Calculated properties

In1 P1, isolated sheet; WC (remark: doubtful); vacuum work function: 5.75 eV